Calculated properties

[LAK ΔSCF on r2SCAN geometries] amorphous InGaZnO4 (cooled at 3 K/ps), In atom (neighbours O at 2.14, 2.14, 2.17, 2.20 and 2.23 Å; nearest metal Zn at 3.13 Å; 2.63 Å from the defect) at interstitial H (charge +1; as a hydroxyl; nearest metals Ga at 2.3 Å, Ga at 2.4 Å, In at 2.6 Å, Ga at 3.0 Å and Ga at 3.0 Å) (remark: not checked against measurements; a learned potential made the glass; without the cell's charged background, about 0.2 eV higher per unit of positive charge): In 3d BE shift vs. mean In BE of the defect-free film = 0.60 eV